[RPBE ΔSCF on r2SCAN+rVV10 geometries] O-covered Mo(110) (0.50 ML, threefold sites, 2×1), surface Mo atom (bonded to 2 O and 10 Mo, and to O of the adsorbate; 1.1 Å below the adsorbate-free surface's top heavy atom; Mo-O 2.03 to 2.09 Å, Mo-Mo 2.67 to 3.15 Å, Mo-adsorbate O 2.27 Å) beside intact adsorbed hexafluoroacetylacetone (enol), coverage 0.89 per nm² (remark: its lab check passed, but had no case like this; at best metastable, as a reacted form is lower): core-level Mo 3d5/2 binding energy (from the Fermi level, calibrated to one measured line) = 228.29 eV, core-level Mo 3d5/2 binding-energy shift (relative to the substrate's own line) = 0.40 eV
[r2SCAN ΔSCF on r2SCAN+rVV10 geometries] bare Co(0001) surface, Mo atom (bonded to 2 O and 2 Cl, and to Co of the surface) of intact adsorbed MoO2Cl2, coverage 1.19 per nm² (remark: its lab check passed, but had no case like this; partly dissociated, with a bond stretched by over 18%; its calibration, in a metal, may not carry over; at best metastable, as a reacted form is lower; about the mean of a spin-split line; less sure for a transition metal in a compound): core-level Mo 3d5/2 binding energy (from the Fermi level, calibrated to one measured line) = 229.27 eV
[RPBE ΔSCF on r2SCAN+rVV10 geometries] CoSi2(111) without adsorbates, its outer trilayer consisting of one Co plane between two Si planes, Mo atom (in F4Mo; bonded to 4 F, and to Co of the surface) of reacted MoF6 (split into F4Mo (on Co and Si) and 2 × F (on Si)), coverage 0.91 per nm² (remark: its lab check passed, but had no case like this; its calibration, in a metal, may not carry over; other products may be lower; less sure for a transition metal in a compound): core-level Mo 3d5/2 binding energy (from the Fermi level, calibrated to one measured line) = 229.84 eV